## As2Te3 (P21/c)
the study of doping limits (r2SCAN+rVV10, against HSE06's band edges) results
n-type doping limit below the CBM: 0.11 eV